When Ag1 Cl6 Cs2 Ir1 (No. 164) is calculated with DFT (PBEsol), the hole mass (harmonic mean over directions) is 2.043 m_e, the shear modulus (Hill average) is 4.62 GPa, the Young's modulus (Hill average) is 12.07 GPa, the elastic constant C11 is 24.30 GPa and the elastic constant C12 is 7.60 GPa.
When Au1 Pt5 (No. 123) ((001) biaxial strain, ε = -2.4%) is calculated with r²SCAN+SOC, the volume is 15.4 Å³/atom.
We ran TASK on ordered AlP₀.₅As₀.₅ (No. 115) ((110) in-plane biaxial strain of -3%, no out-of-plane cell relaxation) and found that its calculated band gap is 2.11 eV.
When Al1 Sc4 Zr1 (No. 123) is calculated with DFT (PBEsol), the volume is 21.8 Å³/atom.
We ran MS2 on ordered PdGe₀.₅Si₀.₅ (No. 225) and found that its energy of formation is -0.24 eV/atom.
When O8 Sc3 Y1 (No. 8) ((010) biaxial strain, ε = -0.8%) is calculated with DFT (PBEsol), the static permittivity is 13.1.
When L10 NiPd is calculated with TM, the calculated band gap is 0.00 eV.
When C1 N2 Nb1 Ta2 (No. 44) is calculated with r2SCAN meta-GGA, the electron-phonon coupling constant λ is 0.355 and the electrons' mean free path at 300 K is 8.175 nm.
When RbSeO4 (P-1) is calculated with DFT (PBEsol), the density is 3.343 g/cm³, the mean distance to the nearest neighbour is 1.803 Å, the lattice constant a is 5.445 Å, the lattice constant b is 6.129 Å, the lattice constant c is 7.377 Å and the mean distance from the Rb site to its 6 nearest neighbours is 2.893 Å.
We ran optPBE-vdW on P1 Rb1 Zn1 (No. 129) (remark: without LO-TO splitting) and found that its top optical phonon is 257 cm-1.
When Ag2ZnSnTe4 (I-4) (+1.5% biaxial strain in the (001) plane) is calculated with DFT (PBEsol), the volume is 31.4 Å³/atom.
We ran vdW-DF3-opt1 on Ba3As2Bi (P-62m) (remark: doubtful: the gap is so narrow that the bands may be crossed or inverted) and found that its calculated band gap is 0.04 eV.